{"compound": "tetragonal GeS2", "space_group": "I-42d", "system": "(110) surface, 11.8 Å film", "method": "DFT (r2SCAN)", "remark": "doubtful: it includes the strain energy of another functional's geometry", "surface energy per unit area [J/m²]": 0.59}